First-principles data

We ran r2SCAN+rVV10 on the band of the Hf-O stretch of O bonded to C and Hf (mixed with the bend of OH bonded to Hf and Si; one mode per cell) at the reacting site after the step O-HfCl3* + MeOH → O-HfCl2(OMe)* + HCl (earlier: HfCl4 binds at O-H and loses Cl as HCl) on α-cristobalite SiO2(101) with 4.9 single silanols per nm² (1.6 nm² cell) (remark: such values missed their lab check in r2SCAN+rVV10; the product may have lower forms; less sure, as it couples to atoms that were held) and found that its ω_harm is 501 cm^-1 and its ν̃_harm with H replaced by ²H is 474 cm^-1. We ran DD-r2SCAN on Zr_Hf in o-hafnia (No. 29) (spin state with total moment 0 μB for defect charge 0 and 1 μB for defect charge -1) (remark: from an extrapolated curve; such barriers missed their lab check, and real ones can be far lower) and found that its Eb,n (classical, CC diagram, q = 0 before capture) is 0.00 eV and its Marcus barrier for electron capture in charge state 0 is 0.01 eV.